Calculated properties

[RPBE on r2SCAN geometries] substitutional B on the Ta site in amorphous Ta4N, averaged over sites (remark: not checked against measurements; a learned potential made the glass; sites were chosen for an easy hop of the host's atom): barrier to hop into a neighbouring Ta vacancy = 1.06 eV